## hafnium niobium vanadium sulfide (Hf2Nb3V3S12) (space group P1, no. 1)
r²SCAN-L results
remark: doubtful
electron effective mass m*: 1.38 m₀

## Ca4Au (space group Pm-3m)
DFT-r2SCAN results
ρ(300 K): 16.4 uOhm cm